Calculated properties

According to PBEsol + non-self-consistent spin-orbit coupling on rescaled r2SCAN geometries, a freestanding 1.32-nm-thick (101)-oriented thin film of Pt2Si (diplatinum silicide) (space group I4/mmm) (12 atomic layers thick, Pt surface and Si subsurface layers on each side, 0.82 Å apart before relaxation) has a DOS at EF of 0.306 states/(eV atom).
According to RPBE on rescaled r2SCAN geometries, a free-standing 0.45 nm diameter [100] nanowire of TiSi2 (space group Cmcm) (4 atoms per repeat, as TiSi3) (remark: partly reconstructed from the ideal cut) has a DOS at EF of 0.886 states/(eV atom).
At the PBEsol on rescaled r2SCAN geometries level, a free-standing 1.35 nm diameter [010] nanowire of PtSi (space group Pnma) (34 atoms per repeat, as Pt17Si17) shows a DOS at EF of 0.502 states/(eV atom).
According to PBEsol + non-self-consistent spin-orbit coupling on rescaled r2SCAN geometries, a free-standing [100] nanowire (d = 0.43 nm) of TaN (tantalum mononitride) (space group Fm-3m) (modeled as a periodic Ta3N3 cell of 6 atoms) has a DOS at EF of 0.865 states/(eV atom).
At the r2SCAN on PBEsol geometries level, randomly placed Ru atoms on Mo sites in Mo (space group Im-3m) (3.0 per 100 lattice sites) shows a DOS at EF of 0.63 states/(eV atom).
According to r2SCAN on rescaled PBEsol geometries, a free-standing 0.73 nm diameter [100] nanowire of Ni (space group Fm-3m) (14 atoms per repeat) (remark: a lower magnetic state may have been missed) has a DOS at EF of 1.02 states/(eV atom).
At the LDA on PBEsol geometries level, randomly placed W atoms on Al sites in RuAl (space group Pm-3m) (6.1 per 100 lattice sites, or 12% of the Al sites) shows a DOS at EF of 0.65 states/(eV atom).
At the r2SCAN on PBEsol geometries level, randomly placed Zr atoms on Rh sites in Rh (space group Fm-3m) (2.9 per 100 lattice sites) shows a DOS at EF of 1.1 states/(eV atom).
According to PBEsol on rescaled r2SCAN geometries, a free-standing [111] nanowire (d = 1.52 nm) of Ir (iridium) (space group Fm-3m) (85 atoms/cell) has a DOS at EF of 1.14 states/(eV atom).
At the DFT-r2SCAN level, a freestanding 0.84-nm-thick (001)-oriented thin film of NiSi (nickel monosilicide) (space group Pnma) (12 atomic layers thick, Si surface and Ni subsurface layers on each side, 0.59 Å apart before relaxation) (remark: magnetic here, unlike the bulk, perhaps spuriously; another spin state competes) shows a DOS at EF of 0.307 states/(eV atom).
According to PBEsol + non-self-consistent spin-orbit coupling on rescaled r2SCAN geometries, a free-standing [001] nanowire (d = 0.98 nm) of Ta2Si (ditantalum silicide) (space group I4/mcm) (modeled as a periodic Ta16Si8 cell of 24 atoms) (remark: partly reconstructed from the ideal cut; functionals differ widely on its moments; run without spin, though it may be magnetic) has a DOS at EF of 1.11 states/(eV atom).
At the PBEsol + non-self-consistent spin-orbit coupling on rescaled r2SCAN geometries level, a freestanding 0.64-nm-thick (100)-oriented thin film of W2N (ditungsten nitride) (space group I41/amd) (3-atomic-layer-thick film) shows a DOS at EF of 0.734 states/(eV atom).
According to RPBE on rescaled r2SCAN geometries, a freestanding 1.76-nm-thick (100)-oriented thin film of Nb3Al (triniobium aluminide) (space group Pm-3n) (slab of 13 atomic layers ending in aluminum/niobium planes on both sides) (remark: functionals differ widely on its moments) has a DOS at EF of 1.31 states/(eV atom).
According to DFT-PBEsol, Ag randomly substituted for Al in Al3Sc (scandium trialuminide) (space group Pm-3m) (12.0 defects per 100 lattice sites, i.e. 16% of the Al sublattice) has a DOS at EF of 0.36 states/(eV atom).
At the PBEsol + non-self-consistent spin-orbit coupling on rescaled r2SCAN geometries level, a free-standing 2.9 nm thick (100) film of AuAl2 (space group Fm-3m) (19 atomic layers, both faces Al-terminated) shows a DOS at EF of 0.359 states/(eV atom).
At the DFT-r2SCAN level, a free-standing 1.12 nm thick (101) film of CuAl2 (space group I4/mcm) (18 atomic layers, both faces Al-terminated and cut 0.34 Å above the next Cu layer, with 4.3 F atoms/nm² adsorbed in an ordered layer on the top face) shows an electronic density of states D(EF) per atom of the conducting material of 0.288 states/(eV atom).
At the RPBE on rescaled r2SCAN geometries level, a freestanding 1.09-nm-thick (001)-oriented thin film of HfSi2 (hafnium disilicide) (space group Cmcm) (6-atomic-layer-thick film) shows a DOS at EF of 0.235 states/(eV atom).
According to RPBE on rescaled r2SCAN geometries, a free-standing 0.8 nm thick (10-10) film of Pd2Al3 (space group P-3m1) (7 atomic layers, both faces Al-terminated) has a DOS at EF of 0.266 states/(eV atom).
At the LDA on PBEsol geometries level, Sn randomly substituted for W in W (tungsten) (space group Im-3m) (3.0 defects per 100 lattice sites) shows a DOS at EF of 0.44 states/(eV atom).
According to PBEsol on rescaled r2SCAN geometries, a freestanding 1.48-nm-thick (110)-oriented thin film of Os-Al compound OsAl (space group Pm-3m) (7-atomic-layer-thick film) has a DOS at EF of 0.828 states/(eV atom).
At the RPBE on rescaled r2SCAN geometries level, a free-standing 1.66 nm thick (101) film of IrSi (space group Pnma) (24 atomic layers, both faces Ir-terminated and cut 0.21 Å above the next Si layer) (remark: functionals differ widely on its moments) shows a DOS at EF of 0.427 states/(eV atom).
At the LDA on PBEsol geometries level, Ru randomly substituted for Al in Ru-Al compound Ru2Al3 (space group I4/mmm) (defect concentration 5% on the Al sublattice, 3.0 per 100 sites overall, FM starting configuration) (remark: relaxed without spin) shows a DOS at EF of 0.40 states/(eV atom).
According to RPBE on rescaled r2SCAN geometries, a freestanding 3.06-nm-thick (11-20)-oriented thin film of WC (tungsten carbide) (space group P-6m2) (21-atomic-layer-thick film) (remark: functionals differ widely on its moments) has a DOS at EF of 0.215 states/(eV atom).
According to PBEsol on rescaled r2SCAN geometries, a freestanding 1.68-nm-thick (10-10)-oriented thin film of Pd2Si (palladium silicide) (space group P-62m) (21 atomic layers thick, Pd surface and Si subsurface layers on each side, 0.34 Å apart before relaxation) has a DOS at EF of 0.205 states/(eV atom).
According to r2SCAN on PBEsol geometries, W36Si24C40 in the amorphous state (quenched from the melt) (remark: some light atoms bonded to each other; a learned potential made the glass) has a DOS at EF of 0.31 states/(eV atom).
At the PBEsol on rescaled r2SCAN geometries level, a freestanding 0.95-nm-thick (110)-oriented thin film of Sc-Al compound ScAl (space group Pm-3m) (4-atomic-layer-thick film) shows a DOS at EF of 0.626 states/(eV atom).
According to DFT-PBEsol, a freestanding 1.13-nm-thick (111)-oriented thin film of Pt (platinum) (space group Fm-3m) (slab of 5 atomic layers, ordered N adlayer (7.5 atoms/nm²) on the top surface) (remark: the adsorbed layer is unstable against desorbing as molecules) has an electronic density of states D(EF) per atom of the conducting material of 1.79 states/(eV atom).